| compound | case | functional | remark | passivation reaction energy (negative = exothermic) with O2 and H2 molecules as reservoirs, EF at mid-gap of Si [eV] | E(products) − E(reactants) for passivation by H2O yielding 1/2 H2, with εF at silicon midgap [eV] |
|---|---|---|---|---|---|
| an N vacancy with added OH near the interface of Si3N4 on Si(001) | 0.1 Å into the Si from interface 1 | hybrid DFT (HSE06) | one site in one model; the passivant doesn't stay bonded at the defect; not checked against measurements | -6.30 | -3.68 |